LuCoO3 perovskite (space group No. 62), (100) facet, t_film = 5.4 Å; DFT-r2SCAN; specific surface energy 1.8 J/m2
intermetallic Ti2NbRu3 (space group No. 123), (101) facet, t_film = 8.7 Å; DFT-HSE06 (remark: doubtful: it includes the strain energy of another functional's geometry); specific surface energy 2.9 J/m2
Nb4GeC2Sb (space group No. 187), (11-20) facet, t_film = 8.2 Å; PET-OMAD-S (machine-learned potential); specific surface energy 2.2 J/m2
cesium gold fluoride CsAu2F7 (space group No. 15), (001) facet, t_film = 6.3 Å; r2SCAN+D3(BJ)-ATM; specific surface energy 0.2 J/m2
intermetallic IrAl3 (space group No. 136), (100) facet, t_film = 16.3 Å; MACE-MPA-0 (machine-learned potential); specific surface energy 1.8 J/m2
ThNCl (space group No. 129), (101) facet, t_film = 10.5 Å; DFT-PBEsol (remark: doubtful: the cell's symmetry or starting geometry may have kept it from a lower structure); specific surface energy 1.1 J/m2
Ba2OsH6 (space group Fm-3m), (111) surface, 4.6 Å film; DFT-HSE06; specific surface energy 0.4 J/m2
intermetallic CaMgIn (space group No. 129), (100) facet, t_film = 8.9 Å; DFT-HSE06 (remark: doubtful: it includes the strain energy of another functional's geometry); specific surface energy 0.8 J/m2
manganese aluminum silicide MnAlSi (space group No. 129), (001) facet, t_film = 22.8 Å; DFT-PBEsol; specific surface energy 1.8 J/m2
intermetallic Ba2Pt3Zn6 (space group No. 189), (10-10) facet, t_film = 13.5 Å; DFT-HSE06 (remark: doubtful: it includes the strain energy of another functional's geometry); specific surface energy 0.7 J/m2
AuCu2Zn (space group Pmm2), (110) surface, 4.3 Å film; DFT-HSE06 (remark: doubtful: it includes the strain energy of another functional's geometry); specific surface energy 0.9 J/m2
palladium tin silicide Pd6Sn2Si (space group No. 189), (10-10) facet, t_film = 18.0 Å; OFR2 (remark: doubtful: it includes the strain energy of another functional's geometry); specific surface energy 1.3 J/m2
indium selenide In2Se (space group No. 194), (0001) facet, t_film = 11.3 Å; DFT (LDA) (remark: doubtful: it includes the strain energy of another functional's geometry); specific surface energy 0.4 J/m2
strontium iron niobium oxide Sr2FeNbO6 (space group No. 14), (010) facet, t_film = 5.6 Å; DFT-PBEsol (remark: not the ground state); specific surface energy 0.9 J/m2
orthorhombic LaYbO3 (space group No. 62), (100) facet, t_film = 9.0 Å; DFT-r2SCAN; specific surface energy 1.2 J/m2
intermetallic HfGaAl (space group No. 129), (001) facet, t_film = 14.0 Å; DFT-PBEsol; specific surface energy 1.7 J/m2
intermetallic AuIn8Bi2 (space group No. 12), (001) facet, t_film = 14.5 Å; DFT-HSE06 (remark: doubtful: it includes the strain energy of another functional's geometry); specific surface energy 0.3 J/m2
Pd2P (space group Fm-3m), (311) surface, 8.5 Å film; DFT-r2SCAN; specific surface energy 1.2 J/m2
intermetallic Rh4CoNi5 (space group No. 12), (100) facet, t_film = 12.8 Å; MACE-MPA-0 (machine-learned potential); specific surface energy 2.3 J/m2
Sc6Sb5Se (space group No. 12), (010) facet, t_film = 18.3 Å; SOGGA (remark: doubtful: it includes the strain energy of another functional's geometry); specific surface energy 1.2 J/m2
uranium cobalt arsenide UCoAs2 (space group No. 129), (100) facet, t_film = 3.9 Å; LDA+SOC (remark: doubtful: it includes the strain energy of another functional's geometry); specific surface energy 1.4 J/m2
ScPt2Si (space group Cmcm), (010) surface, 9.8 Å film; DFT-r2SCAN; specific surface energy 1.9 J/m2
Ti2Ge (space group P63/mmc), (11-20) surface, 13.4 Å film; PET-MAD-S 1.6 (machine-learned potential); specific surface energy 1.8 J/m2
Sr3SiO (space group No. 62), (001) facet, t_film = 3.5 Å; r2SCAN+D4; specific surface energy 0.8 J/m2
Mo4BSi (space group No. 124), (101) facet, t_film = 7.4 Å; DFT-PBEsol; specific surface energy 2.9 J/m2
intermetallic V2Rh3 (space group No. 71), (110) facet, t_film = 4.3 Å; DFT-PBEsol; specific surface energy 2.3 J/m2
calcium ruthenium phosphide CaRuP (space group No. 129), (101) facet, t_film = 10.4 Å; PET-OMAD-S (machine-learned potential) (remark: doubtful: the cells may differ in a second way, such as a distortion that only some of them made, so their differences needn't come from the stated change); specific surface energy 1.2 J/m2
Zr2NiSi2 (space group C2/m), (010) surface, 5.8 Å film; DFT-r2SCAN; specific surface energy 2.4 J/m2
Hf5CN4 (space group No. 139), (001) facet, t_film = 11.3 Å; LDA (VWN) (remark: doubtful: it includes the strain energy of another functional's geometry); specific surface energy 2.0 J/m2
TbOCl (space group P4/nmm), (100) surface, 3.9 Å film; MACE-MPA-0 (machine-learned potential); specific surface energy 0.4 J/m2
Ni5Ga6 (space group Immm), (001) surface, 5.9 Å film; DFT-HSE06 (remark: doubtful: it includes the strain energy of another functional's geometry); specific surface energy 1.3 J/m2
intermetallic YPtAg (space group No. 63), (010) facet, t_film = 9.5 Å; BEEF-vdW (remark: doubtful: it includes the strain energy of another functional's geometry); specific surface energy 1.5 J/m2